DFT results

Q: What does RPBE//PBE0-D3(BJ) give for the gas-phase reaction Al(C2H5)2F → Al(C2H5)F + C2H5 (remark: not checked against measurements)?
A: The molar enthalpy of reaction at 298 K is 271.4 kJ/mol.

Q: What does ωB97X-D3(BJ) give for gaseous ZrCpH3 (name: (cyclopentadienyl)trihydridozirconium)?
A: The shortest centre–ligand Zr–C bond distance is 2.468 angstrom, the largest Zr–C separation between centre and ligand is 2.480 angstrom, the centre-to-ligand Zr–H distance is 1.867 angstrom, the min ∠(Cp–Zr–H) is 106 deg, the widest angle at zirconium between a cyclopentadienyl ring centroid and hydrogen is 107 deg and the narrowest H–Zr–H angle is 111 deg.